Simulation summary

Compound	Symmetry	System	Functional	Result
orthorhombic Li3NpSe4	Fmmm, No. 69	-	PBEsol+U	magnetization M 0.25 μB/atom
Sc2Rh4Ag2B	I4/mmm	on the lattice of Sc2Rh4Cu2B	LDA	DOS near EF (about ±0.2 eV) 0.320 states/eV per atom
monoclinic Cr3PtAu4	P2/m, No. 10	-	r2SCAN	formation energy from the elements -0.10 eV per atom
tetragonal YGaSnSi	P4/mmm, No. 123	biaxially strained by +1% in the (110) plane	r2SCAN	total energy per atom referenced to zero strain 1.761 meV per atom; average in-plane stress (tensile positive) 1.285 GPa